Simulation summary

When C6H12N2S4 [P-1, triclinic] (at 4 GPa) is calculated with r2SCAN+D3(BJ), the cell parameter a is 5.386 Å, the unit-cell parameter b is 6.298 Å, the lattice constant c is 7.241 Å, the theoretical density is 1.853 g cm⁻³, the average nearest-neighbor distance is 1.201 Å and the shortest bond length from H to its first coordination sphere is 1.029 Å.
We ran r2SCAN on KAgPtF6 [P312] (+1% biaxial strain in the (0001) plane) and found that its cell parameter a is 6.070 Å, its lattice constant c is 4.921 Å, its theoretical density is 4.823 g cm⁻³, its average nearest-neighbor distance is 2.090 Å, its shortest bond length from K to its first coordination sphere is 2.657 Å and its longest K bond length in the first coordination shell is 2.657 Å.
We ran r2SCAN on tantalum phosphide [I41md, tetragonal] (-0.8% uniaxial strain along [110]) and found that its cell parameter a is 3.308 Å, its lattice constant c is 11.46 Å, its theoretical density is 11.22 g cm⁻³, its average nearest-neighbor distance is 2.519 Å, its shortest bond length from P to its first coordination sphere is 2.519 Å and its longest P bond length in the first coordination shell is 2.536 Å. Measurements on unstrained TaP (I41md) find a density of 11.1 g/cm³ (given as specific gravity). Measurements on unstrained TaP (body-centered tetragonal, I41md) find a = 3.318, c = 11.347 Å.
We ran PBEsol on RhCo3 [P-6m2, hexagonal] (-0.5% uniaxial strain along [0001]) and found that its cell parameter a is 2.556 Å, its lattice constant c is 8.032 Å, its theoretical density is 10.22 g cm⁻³, its average nearest-neighbor distance is 2.455 Å, its shortest bond length from Rh to its first coordination sphere is 2.556 Å and its longest Rh bond length in the first coordination shell is 2.563 Å.
When CrRh2Te4 [C2/m] (-2% biaxial strain in the (100) plane) is calculated with PBEsol, the cell parameter a is 12.89 Å, the unit-cell parameter b is 3.935 Å, the lattice constant c is 6.832 Å, the theoretical density is 8.571 g cm⁻³, the average nearest-neighbor distance is 2.634 Å and the shortest bond length from Rh to its first coordination sphere is 2.611 Å.
When In3B2SbAs4 [Imm2, orthorhombic] (-2.4% uniaxial strain along [100]) is calculated with r2SCAN, the cell parameter a is 3.797 Å, the unit-cell parameter b is 4.005 Å, the lattice constant c is 30.05 Å, the theoretical density is 5.724 g cm⁻³, the average nearest-neighbor distance is 2.375 Å and the shortest bond length from In to its first coordination sphere is 2.564 Å.
We ran HSE06 on TiGeO4 [I-4, tetragonal] (+0.75% biaxial strain in the (001) plane) and found that its cell parameter a is 5.667 Å, its lattice constant c is 8.068 Å, its theoretical density is 2.365 g cm⁻³, its average nearest-neighbor distance is 1.744 Å, its shortest bond length from O to its first coordination sphere is 1.734 Å and its longest O bond length in the first coordination shell is 1.792 Å.
We ran r2SCAN on Nb2V3Mo [R-3m] (-3% biaxial strain in the (0001) plane) and found that its cell parameter a is 4.970 Å, its lattice constant c is 12.75 Å, its theoretical density is 7.937 g cm⁻³, its average nearest-neighbor distance is 2.643 Å, its shortest bond length from Nb to its first coordination sphere is 2.919 Å and its longest Nb bond length in the first coordination shell is 3.181 Å.
We ran r2SCAN on PbS [Pm-3m] (at 1.5 GPa) and found that its cell parameter a is 3.608 Å, its theoretical density is 8.461 g cm⁻³, its average nearest-neighbor distance is 3.124 Å, its shortest bond length from S to its first coordination sphere is 3.124 Å, its longest S bond length in the first coordination shell is 3.124 Å and its dilatation ΔV/V is -2.365 %. As measured, PbS (cubic, Fm-3m) at ambient pressure has a density of 7500 kg/m³, or 7.5 g/cm³ (299 K).
We ran r2SCAN on InPbSb [P63mc, hexagonal] (-3% biaxial strain in the (0001) plane) and found that its cell parameter a is 4.269 Å, its lattice constant c is 11.67 Å, its theoretical density is 8.001 g cm⁻³, its average nearest-neighbor distance is 3.031 Å, its shortest bond length from Sb to its first coordination sphere is 2.992 Å and its longest Sb bond length in the first coordination shell is 3.109 Å.
When Ni8Zn5HgGe2 [Cmmm] (+2.4% biaxial strain in the (001) plane) is calculated with r2SCAN, the cell parameter a is 6.601 Å, the unit-cell parameter b is 11.15 Å, the lattice constant c is 5.401 Å, the theoretical density is 9.542 g cm⁻³, the average nearest-neighbor distance is 2.496 Å and the shortest bond length from Ni to its first coordination sphere is 2.464 Å.
When BaSr2Ti3O9 [P-3m1, trigonal] (+2.4% uniaxial strain along [11-20]) is calculated with r2SCAN, the cell parameter a is 5.588 Å, the lattice constant c is 6.790 Å, the theoretical density is 5.350 g cm⁻³, the average nearest-neighbor distance is 2.130 Å, the shortest bond length from Ba to its first coordination sphere is 2.794 Å and the longest Ba bond length in the first coordination shell is 2.856 Å.
When lead(II) fluoride [P4/nmm, tetragonal] is calculated with HSE06, the cell parameter a is 3.820 Å, the lattice constant c is 6.547 Å, the theoretical density is 8.522 g cm⁻³ and the average nearest-neighbor distance is 2.534 Å. As measured, PbF2 (phase not stated) has a density of 8.37 g/cm³ (293 K).
We ran r2SCAN+D3(BJ) on C12H12N2Te2 [P-1, triclinic] (-1.2% uniaxial strain along [001]) and found that its cell parameter a is 6.699 Å, its unit-cell parameter b is 7.480 Å, its lattice constant c is 7.574 Å, its theoretical density is 2.321 g cm⁻³, its average nearest-neighbor distance is 1.218 Å and its shortest bond length from H to its first coordination sphere is 1.082 Å.
We ran r2SCAN on LaYAl2O6 [Imm2] (at 6 GPa) and found that its cell parameter a is 5.248 Å, its unit-cell parameter b is 7.404 Å, its lattice constant c is 5.276 Å, its theoretical density is 6.120 g cm⁻³, its average nearest-neighbor distance is 1.965 Å and its shortest bond length from La to its first coordination sphere is 2.354 Å.
When Sn6Ge3Si5 [R3m, rhombohedral] is calculated with r2SCAN, the cell parameter a is 4.223 Å, the lattice constant c is 72.79 Å, the theoretical density is 4.745 g cm⁻³ and the average nearest-neighbor distance is 2.528 Å.